Within DFT (r2SCAN), the calcium copper gallium germanide CaCu2GaGe in Imm2 is found to have an intensity reflection coefficient at 450 nm of 54 %, an intensity reflection coefficient at 550 nm of 49 %, an intensity reflection coefficient at 633 nm of 47 % and an intensity reflection coefficient at 650 nm of 47 %.

LaPt2As2 in P4/nmm was studied in DFT (r2SCAN), where its intensity reflection coefficient at 450 nm equals 46 %, its intensity reflection coefficient at 550 nm equals 44 %, its intensity reflection coefficient at 633 nm equals 45 % and its intensity reflection coefficient at 650 nm equals 45 %.

Within DFT (r2SCAN), Au1 C2 Nb4 O1 in P-6m2 is found to have an intensity reflection coefficient at 450 nm of 49 %, an intensity reflection coefficient at 550 nm of 56 %, an intensity reflection coefficient at 633 nm of 59 % and an intensity reflection coefficient at 650 nm of 60 %.

fluorite-type CoSi2 in Fm-3m was studied in DFT (r2SCAN), where its intensity reflection coefficient at 450 nm equals 33 %, its intensity reflection coefficient at 550 nm equals 25 %, its intensity reflection coefficient at 633 nm equals 24 % and its intensity reflection coefficient at 650 nm equals 29 %.

Within DFT (r2SCAN), intermetallic Zr2Mn3Al in P6_3/mmc is found to have an intensity reflection coefficient at 450 nm of 53 %, an intensity reflection coefficient at 550 nm of 55 %, an intensity reflection coefficient at 633 nm of 58 % and an intensity reflection coefficient at 650 nm of 59 %.

the magnesium osmium boride MgOs3B4 in Cmcm was studied in DFT (r2SCAN), where its intensity reflection coefficient at 450 nm equals 44 %, its intensity reflection coefficient at 550 nm equals 41 %, its intensity reflection coefficient at 633 nm equals 40 % and its intensity reflection coefficient at 650 nm equals 41 %.

Within DFT (r2SCAN), intermetallic Au2InSn2 in P2_1/m is found to have an intensity reflection coefficient at 450 nm of 78 %, an intensity reflection coefficient at 550 nm of 79 %, an intensity reflection coefficient at 633 nm of 77 % and an intensity reflection coefficient at 650 nm of 77 %.

Within DFT (r2SCAN), the calcium copper tin arsenide Ca2Cu4SnAs3 in P-4m2 is found to have an intensity reflection coefficient at 450 nm of 41 %, an intensity reflection coefficient at 550 nm of 36 %, an intensity reflection coefficient at 633 nm of 39 % and an intensity reflection coefficient at 650 nm of 40 %.

Within DFT (r2SCAN), Pt6InBi in P4/mmm is found to have an intensity reflection coefficient at 450 nm of 63 %, an intensity reflection coefficient at 550 nm of 59 %, an intensity reflection coefficient at 633 nm of 63 % and an intensity reflection coefficient at 650 nm of 63 %.

Within DFT (r2SCAN), the zinc chromium nitride ZnCrN2 in I-42d is found to have an intensity reflection coefficient at 450 nm of 26 %, an intensity reflection coefficient at 550 nm of 29 %, an intensity reflection coefficient at 633 nm of 37 % and an intensity reflection coefficient at 650 nm of 38 %.

YPd6Cu5 in Cmmm was studied in DFT (r2SCAN), where its intensity reflection coefficient at 450 nm equals 56 %, its intensity reflection coefficient at 550 nm equals 55 %, its intensity reflection coefficient at 633 nm equals 55 % and its intensity reflection coefficient at 650 nm equals 55 %.

LaCu9Si4 in I4/mcm was studied in DFT (r2SCAN), where its intensity reflection coefficient at 450 nm equals 55 %, its intensity reflection coefficient at 550 nm equals 58 %, its intensity reflection coefficient at 633 nm equals 59 % and its intensity reflection coefficient at 650 nm equals 59 %.